Simulation summary

With DFT (PBE), we obtain for ordered Mg₀.₅Zn₀.₅O (P-4m2) an ε(0) of 7.7. With DFT (PBEsol), we obtain for AlGa3P3As (Cm) an ε(0) of 12.6.